formula & method & result \\
\hline
SrRuO3 on AO-ended SrTiO3 at +0% strain, with Ca in its skin, Ir first & LDA & EOT of the interfacial dead layer 0.195 Å of SiO₂ \\
SrIrO3 on AO-ended BaZrO3 at −1.5% strain & PBEsol slabs in finite fields & EOT of the interfacial dead layer 0.349 Å of SiO₂; capacitor equivalent oxide thickness teq 1.74 Å \\
Ir/BaZrO3 stack at a strain of −1% with BO2 termination, Ca and Ge in the oxide's near-surface region and Ru inserted between metal and oxide & PBEsol slabs in finite fields & EOT of the interfacial dead layer -0.00678 Å of SiO₂; capacitor equivalent oxide thickness teq 1.58 Å \\